First-principles data

| compound | symmetry | theory | result |
|---|---|---|---|
| Sc6Pd2Ga3Sn | I4mm | SevenNet-l3i5 (machine-learned potential) | highest zone-centre vibration of the computed cell 220.9 cm⁻¹; energy of mixing from Sc3PdGa2 and Sc3PdSn2 in the P4/mmm structure 0.569 meV/atom |
| Mn4Fe3NiGe4 | Imm2 | SevenNet-0 (machine-learned potential) | highest zone-centre vibration of the computed cell 265.7 cm⁻¹; energy of mixing from MnFeGe and MnNiGe in the P63/mmc structure -9.155 meV/atom |